Computed values

When the (0 1 0) surface plane of Cs2Al2P2S [No. 12] (film 9.9 angstroms in thickness) is calculated with r2SCAN+rVV10+SOC, the calculated min. direct gap is 2.006 eV.
We ran HSE on Sc4CuAg3O8 [No. 166] and found that its volume is 14 Å³/atom.
When the (0 0 1) surface plane of Cs2MgCl4 [No. 139] (film 8.4 angstroms in thickness) is calculated with LDA, the surface energy is 0.2 J/m2.
We ran HSE on an As atom occupying an O lattice site (As_O) in B8 barium oxide (sublattice concentration 1/24) and found that its a is 3.832 angstrom, its lattice parameter c is 6.656 angstrom, its ⟨dNN⟩ (dopant site, 6-fold coordination) is 3.075 angstrom and its volume change per atom is 3.635 %.
When a neutral Pt vacancy (V_Pt) in W2Ir5Pt [No. 38] (32-atom simulation cell, with respect to the elemental phases) is calculated with HSE (remark: doubtful: it includes the strain energy of another functional's geometry), the formation enthalpy is 2.2 eV.
When a neutral Cu-on-Ce antisite defect in Heusler CeCu2In (pure-element reservoirs, 32-atom supercell) is calculated with SevenNet-0 (machine-learned potential), the formation enthalpy is 1.8 eV.
We ran vdW-DF-cx on a neutral Sn vacancy in FeCoSn4 [I422] (24-atom cell) (remark: doubtful) and found that its total magnetic moment per cell is 9.935 Bohr magnetons.
When the (010) surface of KCNS [Pbcm] (13.1 Å film) is calculated with HSE06@PBE, the calculated band gap is 5.3 eV.
We ran GGA-PBEsol on a Sc atom occupying a Nb lattice site (Sc_Nb) in NbCo2 [No. 227] (sublattice concentration 1/8) and found that its a is 6.659 angstrom, its ⟨dNN⟩ (dopant site, 16-fold coordination) is 2.816 angstrom and its volume change per atom is 0.587 %.
When a Ga atom occupying a Ge lattice site (Ga_Ge) in Cu2ZnGeS2Te2 [No. 42] (sublattice concentration 1/4) is calculated with GGA-PBEsol, the mean density of states in a window of roughly ±0.4 eV centred on EF is 0.185 states/eV per atom.
We ran HSE on the (1 0 0) surface plane of Ca2Pd2Cu [No. 71] (film 8.5 angstroms in thickness) and found that its electron work function is 3.0 eV.
When a neutral Au-on-Y antisite defect (Au_Y) in LaYAuZn [No. 99] (32-atom simulation cell, with respect to the elemental phases) is calculated with r²SCAN, the formation enthalpy is 0.7 eV.
We ran PET-OMat-S (machine-learned potential) on Y2IrNi [No. 38] and found that its E_form is -0.7 eV per atom.
When the (10-10) surface plane of WPt3 [No. 194] (film 9.5 angstroms in thickness) is calculated with SCAN+rVV10, the electron work function is 5.6 eV.
When Sr substituting for K (9-fold site) in K2HZnSbS4 [P-1] (1 in 8) is calculated with r²SCAN (remark: doubtful: a missing or small moment may come from starting with too little spin, or none), the calculated maximum bandgap in the neighbourhood of the Fermi energy is 2.032 eV and the calculated E_LUMO − E_HOMO is 0.000 eV.
When GaAlSe3 [No. 36] is calculated with HSE06+D3, the calculated min. direct gap is 2.862 eV.
When BaLaPd2Sb2 [P-3m1] is calculated with rMS-RPBEl (remark: doubtful), the mean density of states in a window of roughly ±0.4 eV centred on EF is 0.446 states/eV per atom.
We ran rMS-RPBEl on a neutral native As interstitial (As_i) in Sc3CAs [No. 63] (supercell of 30 atoms) and found that its mean density of states in a window of roughly ±0.4 eV centred on EF is 0.616 states/eV per atom.
When Ge4Sn2SeTe5 [Cm] is calculated with GGA-PBEsol, the volume is 27 Å³/atom.
When Sn substituting for Nb in ZrNbMoIr [F-43m] (12.5% Sn) is calculated with r2SCAN+SOC, the mean density of states in a window of roughly ±0.4 eV centred on EF is 0.320 states/eV per atom.
We ran r²SCAN on a Hf atom occupying a Nb lattice site (Hf_Nb) (next to 3 S and 3 Se) in Li2Nb2Se3S [No. 156] (sublattice concentration 1/8) and found that its a is 3.508 angstrom, its lattice parameter c is 13.37 angstrom, its ⟨dNN⟩ (dopant site, 6-fold coordination) is 2.604 angstrom and its volume change per atom is 1.093 %.
When the (100) surface of RhSbO4 [I41md] (9.8 Å film) is calculated with r²SCAN, the average nearest-neighbor distance ⟨dNN⟩ is 1.973 angstrom, the slab thickness d between the centres of the outermost atoms is 9.078 angstrom and the separation of the closest pair of atoms is 1.925 angstrom.
When the (10-10) surface plane of NiAgCu4 [No. 164] (film 9.0 angstroms in thickness) is calculated with HSE (remark: doubtful: it includes the strain energy of another functional's geometry), the surface energy is 1.1 J/m2.
When Sr3Ca4Zn [No. 123] is calculated with PET-MAD-S 1.6 (machine-learned potential), the volume is 42 Å³/atom.
When a (110)-cut slab of SrCa2Al (around 8 Å in thickness, indices relative to the ordered structure's axes) is calculated with GGA-PBEsol, the electron work function is 3.0 eV.
When ScHfIrCu [No. 216] is calculated with GGA-PBEsol, the volume is 17 Å³/atom.
When YCuBi2 [No. 129] is calculated with GGA-PBEsol (remark: doubtful), the mean density of states in a window of roughly ±0.2 eV centred on EF is 0.330 states/eV per atom.
We ran TM on the (0 0 1) surface plane of In2S2Se [No. 15] (film 14.9 angstroms in thickness) and found that its ionization energy is 6.4 eV.
When Co3Cu [No. 123] is calculated with r²SCAN, the mean density of states in a window of roughly ±0.4 eV centred on EF is 0.724 states/eV per atom, the DOS spin polarization near EF is -63.98 % and the maximum local spin moment is 1.912 Bohr magnetons.
When Cd3Hg2Se5 [No. 44] is calculated with GGA-PBEsol, the volume is 29 Å³/atom.
We ran PET-MAD-S 1.6 (machine-learned potential) on RbK2Cl3 [Immm] and found that its G_VRH is 10.85 GPa, its E_VRH is 26.98 GPa and its Voigt-Reuss-Hill Poisson ratio ν_VRH is 0.244.
When H2CuSeO5 [P-1] is calculated with DD-r2SCANH, the calculated E_LUMO − E_HOMO is 4.958 eV and the maximum local spin moment is 0.826 Bohr magnetons.